Simulation summary

Mo(110)/BCC Ta(110) coincidence interface doped with Nb, substituting on the most compressed Mo site, one solute atom per 0.63 nm², matched at 9:8 surface cells, rotated by 19.5°, Ta strained by 1.1% and 1.1% by r²SCAN (remark: not checked against measurements; an idealized interface, with no sites tried inside the Ta; an atom of the conductor has entered the other material) => solute segregation energy, referenced to a substitutional site in bulk Mo (negative values favour segregation) 0.07 eV